Simulation summary

At the PBEsol level, SrMn2BiO6 (space group I4mm, tetragonal) (-3.6% uniaxial strain along [100]) shows a net moment of 0.70 μB/atom.
According to HSE06@PBE, Al2PAs (space group P-4m2) has a theoretical smallest direct gap of 2.151 eV.
At the PBE level, ordered Sc0.2Ga0.4Al0.4N (space group P1, triclinic) shows a theoretical band gap of 1.91 eV.
At the MACE-MPA-0 (machine-learned potential) level, Si2CGe (space group R3m, rhombohedral) (+1% uniaxial strain along [0001]) shows an energy relative to the unstrained cell of 0.381 meV/atom and a uniaxial stress, positive in tension of 0.694 GPa.
According to rev-vdW-DF2, ordered Hf0.5Ti0.5O2 (space group P-421m, tetragonal) (-1% uniaxial strain along [100]) has a hole mass (harmonic mean over directions) of 2.204 m_e, an energy relative to the unstrained cell of 0.474 meV/atom and a uniaxial stress, positive in tension of -1.351 GPa.
At the PBE level, NaBiZr2O6 (space group Amm2) shows a mean electron mass of 0.52 m_e.
At the PET-MAD-S 1.6 (machine-learned potential) level, NbSiC2 (space group R3m, rhombohedral) shows an elastic constant C44 of 67.99 GPa, a Poisson's ratio (Hill average) of 0.287, a longitudinal speed of sound in a polycrystal of 8.170 km/s, a transverse speed of sound in a polycrystal of 4.463 km/s and an elastic Debye temperature of 643.8 K.
According to PBEsol, orthorhombic perovskite zinc metagermanate has a theoretical band gap of 1.92 eV.
At the PBEsol level, aluminum antimonide (space group Cmcm, orthorhombic) (+3% uniaxial strain along [010], other dimensions held) shows a density of states within about 0.2 eV of the Fermi level of 0.380 states/eV per atom and a uniaxial stress, positive in tension of 1.749 GPa.
According to LDA, Zn6S2SeTe3 (space group Cm, monoclinic) has a mean electron mass of 0.12 m_e.
At the rev-vdW-DF2 level, Ta5TiC6 (space group Pmmm, orthorhombic) shows a density of states within about 0.4 eV of the Fermi level of 0.315 states/eV per atom.
At the GW (G0W0 from PBE) level, ordered W0.5Mo0.5O2 (space group P-6m2, hexagonal) (-3% biaxial strain in the (0001) plane) shows a theoretical smallest direct gap of 2.336 eV.